Calculated properties

am-InGaZnO4 with a surface OH concentration of 6.9 per nm², surface Ga atom (bonded to 4 O, and to N of the adsorbate; 0.8 Å below the adsorbate-free surface's top heavy atom) beside reacted Sn(NMe2)4 (turned into C8H25N4Sn (with H from the slab, on Ga and O)), areal coverage of 0.86 per square nanometer by r²SCAN on r²SCAN+rVV10 geometries (remark: one small patch, and a learned potential made the glass; the surface is metastable, as it has a lower form; other products may be lower) → atoms-in-molecules (AIM) charge on Ga in the ground state 1.90 e, atoms-in-molecules (AIM) charge on Ga with the core vacancy present and its charge counted 2.28 e